Task: estimate the PBEsol result for Oᵢ× in Na₂CuF₄ [P2₁/c, monoclinic] (vs. pure elements, 28 atoms/cell).
Answer: formation energy E_f 1.75 eV